DFT results

Cs3FI2 [P-3m1] / PBEsol / theoretical smallest direct gap: 3.735 eV
LaYGaAl [Amm2] / LDA / theoretical band gap: 0.0 eV
Pb₃SnSeTe₃ [P4/mmm], +1% (001) biaxial strain / LDA / volume: 32 Å³ per atom
VNO₂F₆ [Cmmm], P = 3 GPa / rVV10 (remark: doubtful: it relaxed to a cell whose proportions differ from the given one's by over 8%) / theoretical smallest direct gap: 2.999 eV